First-principles data

## Mn3C2 (R-3c), (10-11) surface, ending in Mn over C, Mn and C
r²SCAN results
outward relaxation of surface Mn atoms relative to the slab center: -0.16 Å

## Zr3Hf2ScN6 (C2/m, No. 12), (131) surface plane, Zr3Hf2ScN6-terminated, with Zr3Hf2ScN6 beneath
r²SCAN results
outward relaxation of surface N atoms relative to the slab center: 0.04 Å
outward relaxation of surface Zr atoms relative to the slab center: -0.11 Å
outward relaxation of surface Hf atoms relative to the slab center: -0.12 Å
outward relaxation of surface Sc atoms relative to the slab center: -0.06 Å